{"compound": "Co2LaGe2", "space_group": "I4/mmm", "method": "WC", "density of states within about 0.2 eV of the Fermi level [states/eV per atom]": 0.908}
{"compound": "Nb2LaBaO6", "space_group": "P4/mmm", "method": "optPBE-vdW", "density of states within about 0.2 eV of the Fermi level [states/eV per atom]": 0.389}
{"compound": "TiAl2", "space_group": "Cmmm", "system": "-2% biaxial strain in the (100) plane", "method": "MS-B86bl", "density of states within about 0.2 eV of the Fermi level [states/eV per atom]": 0.434, "energy relative to the unstrained cell [meV/atom]": 10.18, "mean in-plane stress, positive in tension [GPa]": -5.050}
{"compound": "TaMoN", "space_group": "P4/nmm", "method": "SG4", "density of states within about 0.2 eV of the Fermi level [states/eV per atom]": 0.262}